DFT results

According to HSE06 hybrid DFT, BS4V (I-4, tetragonal) has a calculated band gap of 1.46 eV.